DFT results

Compound	Space group	Theory	Bulk modulus K [GPa]
monoclinic Sb2SSeTe	Pm	PBE+D3(BJ)	34
monoclinic W3Ge2Si4	C2/m	PET-OMat-S (machine-learned potential)	195
HfTi2SiO8	Pm	PBEsol	236
cubic RbKPtCl6	F-43m	PET-OMat-S (machine-learned potential)	11
Mg3Cd3S3Te2Se	P31m	PET-MAD-S 1.6 (machine-learned potential)	48
tetragonal Na3LiGa4S8	P-4	PET-MAD-S 1.6 (machine-learned potential)	38
cubic ordered Mg0.25Cd0.75O	Pm-3m	PBE+D3	129
triclinic In2ScGaAl4O12	P1	SevenNet-0 (machine-learned potential)	109